{"formula": "BaCu2In", "sg": "Pmma", "xc": "DFT-r2SCAN", "DOS near EF (about ±0.4 eV) [states/eV per atom]": 0.552, "highest Gamma-point phonon wavenumber of the calculated cell [cm^-1]": 202.2}
{"formula": "CsLiTe", "sg": "P-6m2", "xc": "MACE-MPA-0 (machine-learned potential)", "ΔHf [eV per atom]": -1.05}
{"formula": "AgAlIrNb", "sg": "F-43m", "xc": "DFT-PBEsol", "DOS near EF (about ±0.2 eV) [states/eV per atom]": 0.424, "avg. Fermi velocity vF [10⁵ m/s]": 1.874}
{"formula": "BiLaSeY", "sg": "Cm", "xc": "DFT-PBEsol", "DOS near EF (about ±0.4 eV) [states/eV per atom]": 0.446, "highest Gamma-point phonon wavenumber of the calculated cell [cm^-1]": 172.8}